DFT results

We ran r2SCAN on the GeIrLa(001) surface (P213, #198) (6.5 Å thick layer) and found that its computed Eg is 0.00 eV. In the lab, bulk GeIrLa (tI12 (LaPtSi), I41md) shows a band gap of 0 eV (a metal, no gap).
We ran PBEsol on a neutral Si vacancy in MgZrSi2O7 (C2) (33-atom cell, from the pure elements) and found that its defect formation energy is 15.37 eV.
When gallium on the germanium site in Ge2Mg6Sr (P4/mmm, #123) (1 out of 8) is calculated with PBEsol+D3(BJ), the mean density of states in a window of roughly ±0.4 eV centred on EF is 0.351 states/eV per atom.
We ran LDA on V substituting for Ga (site 2 of 2) in gamma-GaSe (R3m) (12.5% V) and found that its net spin magnetic moment per cell is 2 Bohr magnetons and its maximum local spin moment is 2.228 Bohr magnetons.
We ran MACE-MPA-0 (machine-learned potential) on the O2Ti5(001) surface (C2/c, #15) (13.4 Å thick layer) and found that its E_surf is 1.86 J m-2.
When mercury on the silver site in silver orthoarsenate (P-43n, #218) (x_Hg = 16.7%) is calculated with TPSS, the mean density of states in a window of roughly ±0.4 eV centred on EF is 0.114 states/eV per atom.
When the Ag3Al(100) surface (C2/m, #12) (4.0 Å thick layer) is calculated with HSE06 (remark: doubtful), the WF is 4.26 eV.
We ran r2SCAN on Zn substituting for Cd (site 2 of 2) in BeCd3S4 (I-42m) (1 in 12) and found that its computed largest energy gap near the Fermi level is 2.224 eV and its computed electronic gap between occupied and empty levels is 2.224 eV.